Calculated properties

compound  space group  case  theory  phonon thermal conductivity in the a direction inside one 100 nm grain [W/(m·K)]  b-axis lattice thermal conductivity of a single 100 nm grain [W/(m·K)]  intragrain lattice thermal conductivity along c for a grain size of 100 nm [W/(m·K)]
MgZn2O3  Cc  absolute temperature 600 K  r²SCAN  7.4  6.5  7.7
CeMnAsO  P4/nmm  absolute temperature 300 K  r²SCAN  7.2  7.2  1.6
MgHg2CdS4  I-42m  absolute temperature 300 K  r2SCAN+rVV10  0.93  0.93  0.49
Ca2SnI6  P-31m  absolute temperature 300 K  r2SCAN+rVV10  1.0  1.0  0.35
RbAgZrSeS2  P21/m  absolute temperature 300 K  r2SCAN+rVV10  0.52  1.5  0.65
AgMg2WO6  P1  absolute temperature 600 K  r²SCAN  2.0  1.7  1.9
Sr2Sb2O7 (strontium pyroantimonate)  Imma  absolute temperature 600 K  r²SCAN  1.9  2.0  1.7
SmNbO4 (samarium orthoniobate)  C2/c  absolute temperature 600 K  r²SCAN  2.2  1.8  2.3